DFT results

SiGe3 (space group R3m), (11-20) surface, 4.0 Å film, hydrogen-capped by GGA-PBE → E$_{vac}$ − E$_{CBM}$ 3.01 eV